First-principles data

Within GGA-PBEsol, Ba<sub>3</sub>SeO<sub>6</sub> [R-3, No. 148] is found to have a softest optical mode frequency at q = 0 (negative if unstable) of 61.55 cm⁻¹, an orientationally averaged electronic relative permittivity ε<sub>r</sub>,∞ of 4.349, a directionally averaged lattice thermal conductivity κ<sub>L</sub> at 300 K of 1.022 W/m-K, a phonon thermal conductivity perpendicular to the c-axis at 300 K of 1.019 W/m-K, a κ<sub>L</sub>,c(300 K) of 1.027 W/m-K and an average lattice thermal conductivity of the isotopically pure crystal at 300 K of 1.025 W/m-K.
CsLiTeO4 [F-43m] was studied in GGA-PBEsol, where its softest optical mode frequency at q = 0 (negative if unstable) equals -104.8 cm⁻¹, its orientationally averaged electronic relative permittivity ε<sub>r</sub>,∞ equals 2.504, its directionally averaged long-wavelength refractive index equals 1.583 and its double refraction (n<sub>e</sub> − n<sub>o</sub>) equals 0.000.